First-principles data

## As2Se3 in the amorphous state, reaction As-As + H2 → As-H + H-As of one molecule with one As-As bond, at one 2.54 Å bond picked for a low transition state, with the attacked As bonded to 2 Se and 1 As, and the leaving As to 2 Se and 1 As at angles of 84° and 99° to the bond, in the product
r2SCAN+rVV10 results
remark: a learned potential made the glass
net Bader charge of the arsenic atom under attack: 0.60 e
partial charge (Bader) on the leaving As: 0.59 e
Bader charge on the attacking H atom of the molecule: -0.23 e
Bader charge on the transferred H atom: -0.25 e